Q: What does LAK on r2SCAN geometries give for an O atom (bonded to 1 In, 1 Ga and 2 Zn; 3.83 Å from the defect) at an O vacancy holding one H (charge -1; as H on metal; the missing O was bonded to 2 In, 1 Ga and 1 Zn; nearest metals In at 1.3 Å, In at 2.1 Å, Ga at 2.3 Å, Zn at 2.7 Å and Ga at 3.4 Å) in a-InGaZnO₄ model prepared by cooling at 3 K/ps (remark: such values missed their lab check; a learned potential made the glass; metals trap two of the electrons, and in HSE06 such forms are almost never as stable as charge +1)?
A: The ¹⁷O NMR quadrupolar coupling parameter C_Q is -2.42 MHz.

Q: What does LAK on r2SCAN geometries give for an O atom (bonded to 2 In, 1 Ga and 1 Zn at 1.88 to 2.34 Å) in amorphous In-Ga-Zn oxide (In:Ga:Zn = 1:1:4) (defect-free, quenched sample 4) (remark: such values missed their lab check; a learned potential made the glass)?
A: The ¹⁷O NMR quadrupolar coupling parameter C_Q is 2.68 MHz.

Task: estimate the r2SCAN meta-GGA result for an O atom (neighbours Zn at 1.97 Å (which has 4 O), Zn at 2.02 Å (4 O), In at 2.08 Å (5 O), Zn at 2.10 Å (5 O); 2.47 Å from the defect) at an O vacancy (charge +2; the missing O was bonded to 2 In and 2 Zn; nearest metals Zn at 2.1 Å, In at 2.4 Å, In at 2.5 Å, Zn at 2.5 Å and In at 3.2 Å) in amorphous mixed oxide of indium, gallium and zinc in the atomic proportions 3:1:2 (remark: such values missed their lab check; a learned potential made the glass; the sign means little, as η is near 1).
Answer: ¹⁷O NMR quadrupolar coupling parameter C_Q -2.66 MHz and quadrupole asymmetry parameter η 0.93